Simulation summary

Formula  Space group  Case  Functional  Remark  Result
SiS  -  neutral S vacancy defect (Vac_S) in a sheet, 48-atom host supercell, Si-rich regime  DFT (LDA)  doubtful: it includes the strain energy of another functional's geometry  formation enthalpy 1.33 eV
URu2Si2  C2/m  Zr substituting for U, 1 in 6  DFT-PBEsol  -  substitution energy E_sub -1.11 eV
TiNbO4  -  (110) film, about 7 Å thick ({100} on the underlying tetragonal axes), with Se for the outermost O  DFT-PBEsol  -  mean NN distance 2.019 Å; thickness t measured between outermost atomic centres 8.362 Å; distance from a substituent to the closest unsubstituted atom of the slab 2.423 Å
AuAg2RbSe2  C2/m, no. 12  -  DD-RSH-CAM  -  calculated band gap Eg 3.45 eV